Computed values

tetragonal IrNiCu4 in P4/mmm was studied in r²SCAN, where its theoretical band gap equals 0.00 eV.
monoclinic ordered AlSiTe0.5Se0.5 in P2/m was studied in HSE, where its theoretical band gap equals 1.74 eV.